{"compound": "titanium palladium germanide (Ti2PdGe2)", "space_group": "P4/mbm", "method": "DFT (LDA)", "average DOS within approximately ±0.4 eV of the Fermi level [states/eV per atom]": 0.685}
{"compound": "indium gallium aluminum oxide (InGa2AlO6)", "space_group": "R-3", "system": "(11-20) face, 5.2 Å film", "method": "DFT-r2SCAN", "surface formation energy [J m⁻²]": 1.31}
{"compound": "VRh", "space_group": "P4/mmm", "system": "In substituting for Rh, 1 in 16", "method": "DFT-r2SCAN", "cell parameter a [Å]": 2.718, "lattice parameter c [Å]": 3.681, "⟨d_NN⟩ (dopant site, 12-fold coordination) [Å]": 2.775, "per-atom volume change ΔV/V_0 [%]": 1.514}
{"compound": "Pt4NiAl2Co3 intermetallic", "space_group": "Amm2", "method": "DFT-r2SCAN", "average DOS within approximately ±0.4 eV of the Fermi level [states/eV per atom]": 0.468, "spin polarisation near the Fermi level [%]": -45.76, "Voigt–Reuss–Hill shear modulus [GPa]": 81.97, "modulus of elasticity (Hill average) [GPa]": 216.3, "largest local magnetic moment (spin contribution) [Bohr magnetons]": 2.085, "ν_VRH": 0.319}
{"compound": "indium telluride (In7Te10)", "space_group": "R32", "system": "molybdenum incorporated on the indium sublattice (site 1 of 3), 1 in 14", "method": "PBE0", "remark": "doubtful: a missing or small moment may come from starting with too little spin, or none", "theoretical largest eigenvalue gap in the neighborhood of the Fermi level [eV]": 1.789, "theoretical occupied-unoccupied gap [eV]": 1.789, "total magnetization of the cell [Bohr magnetons]": 1, "largest local magnetic moment (spin contribution) [Bohr magnetons]": 0.927}
{"compound": "InCuHfSe3", "space_group": "Cmcm", "system": "Zn substituting for In, 1 in 6", "method": "DFT-PBEsol", "remark": "doubtful", "substitution energy E_sub [eV]": 1.07}
{"compound": "strontium copper zinc silicide (Sr2Cu4ZnSi3)", "space_group": "C222", "system": "germanium incorporated on the silicon sublattice (4-fold site), 1 in 9", "method": "DFT-r2SCAN", "substitution energy E_sub [eV]": -0.13}
{"compound": "CeSi", "space_group": "Pnma", "system": "(010) surface, 3.8 Å film", "method": "DFT-PBEsol", "surface formation energy [J m⁻²]": 1.26}
{"compound": "Li10ZnAgCu2 intermetallic", "space_group": "C2", "method": "DFT-r2SCAN", "average bond length from Ag to its 12 closest atoms [Å]": 2.792, "average bond length from Zn to its 12 closest atoms [Å]": 2.792}
{"compound": "Sc3Cu2Zn intermetallic", "space_group": "P-3m1", "system": "neutral scandium-site vacancy (next to 4 Cu and 4 Zn), 36-atom cell", "method": "HISS", "average DOS within approximately ±0.4 eV of the Fermi level [states/eV per atom]": 0.544}
{"compound": "PtCu6Zn intermetallic", "space_group": "P4/mmm", "system": "neutral platinum-on-copper antisite (site 1 of 2), 32-atom cell", "method": "DFT-PBEsol", "average DOS within approximately ±0.4 eV of the Fermi level [states/eV per atom]": 0.307}
{"compound": "Nb3Ag2", "space_group": "Fmmm", "method": "DFT-PBEsol", "Debye temperature from elastic constants [K]": 334.1}